{"compound": "C10H10Cl2HgN6O2", "space_group": "P-1, no. 2", "method": "r2SCAN+rVV10", "formation energy [eV per atom]": -0.2}